DFT results

Calculations on Ba4IrO6 (R-3c, #167) with r²SCAN+rVV10 yield a density of 7.37 g cm⁻³, an energy relative to the most stable decomposition products of -12 meV/atom and a cohesive energy of the solid of 5.51 eV/atom.
Calculations on Tl2Te5O13 (P-1, #2) with r²SCAN+rVV10 yield a density of 6.99 g cm⁻³, an energy relative to the most stable decomposition products of 28 meV/atom and a cohesive energy of the solid of 3.77 eV/atom.
Measurements on PrCrO3 (Pnma) find a density of 6.949 g/cm³ (perovskite, from unit-cell volume). With r²SCAN+rVV10, we obtain for praseodymium chromite (PrCrO3) (Pnma, #62) a density of 6.94 g cm⁻³ and an energy relative to the most stable decomposition products of -138 meV/atom.
Calculations on CrSi15(CN2)8N16 (P1, #1) with r²SCAN yield a density of 2.31 g cm⁻³, an energy relative to the most stable decomposition products of 109 meV/atom and a cohesive energy of the solid of 5.86 eV/atom.
Calculations on Sr2ScRuO6 (C2/m, #12) with r²SCAN+rVV10 yield a density of 5.52 g cm⁻³, an energy relative to the most stable decomposition products of -77 meV/atom and a cohesive energy of the solid of 6.01 eV/atom.
Calculations on K2SiTe5 (I4/mcm, #140) with r²SCAN yield a density of 4.43 g cm⁻³, an energy relative to the most stable decomposition products of 16 meV/atom and a cohesive energy of the solid of 2.82 eV/atom.
With r²SCAN+rVV10, we obtain for ZrAsTe (Immm) a density of 6.83 g cm⁻³, an energy relative to the most stable decomposition products of -13 meV/atom, a cohesive energy of the solid of 4.87 eV/atom and a DOS at the Fermi level of 0.12 per eV per atom.
With r²SCAN+rVV10, we obtain for ordered Hf0.5Zr0.5C (P4/mmm, #123) a density of 9.60 g cm⁻³, an energy relative to the most stable decomposition products of 5 meV/atom, a cohesive energy of the solid of 8.09 eV/atom and a DOS at the Fermi level of 0.12 per eV per atom.
Calculations on ReGa3 (P4_2/mnm, #136) with r²SCAN yield a density of 8.92 g cm⁻³, an energy relative to the most stable decomposition products of 42 meV/atom, a cohesive energy of the solid of 4.11 eV/atom and a DOS at the Fermi level of 0.53 per eV per atom.
Measurements on BaMnS2 (Pnma) find a density of 4.19 g/cm³ (SrZnO2 type, X-ray diffraction). With r²SCAN, we obtain for BaMnS2 (Pnma, #62) a density of 4.19 g cm⁻³, an energy relative to the most stable decomposition products of -11 meV/atom and a cohesive energy of the solid of 4.61 eV/atom.
With r²SCAN, we obtain for CaGeN (P-3m1, #164) a density of 3.84 g cm⁻³, an energy relative to the most stable decomposition products of 51 meV/atom, a cohesive energy of the solid of 4.34 eV/atom and a DOS at the Fermi level of 0.01 per eV per atom.
With r²SCAN+rVV10, we obtain for Nb2SeF14 (P2_1/c, #14) a density of 3.37 g cm⁻³, an energy relative to the most stable decomposition products of 6 meV/atom and a cohesive energy of the solid of 4.60 eV/atom.
In experiments on TeSeO4 (Cc), the density is 4.927 g/cm³ (X-ray diffraction). Calculations on TeSeO4 (Cc) with r²SCAN+rVV10 yield a density of 4.94 g cm⁻³, an energy relative to the most stable decomposition products of -5 meV/atom and a cohesive energy of the solid of 3.70 eV/atom.
With r²SCAN+U, we obtain for Al2MoO6 (P4_2/mnm, #136) a density of 4.73 g cm⁻³ and an energy relative to the most stable decomposition products of 51 meV/atom.
Calculations on Hf15MoO32 (Cm, #8) with r²SCAN yield a density of 11.46 g cm⁻³, an energy relative to the most stable decomposition products of 138 meV/atom and a cohesive energy of the solid of 7.56 eV/atom.
With r²SCAN, we obtain for TaWB (Ima2, #46) a density of 16.14 g cm⁻³, an energy relative to the most stable decomposition products of 147 meV/atom, a cohesive energy of the solid of 7.83 eV/atom and a DOS at the Fermi level of 0.23 per eV per atom.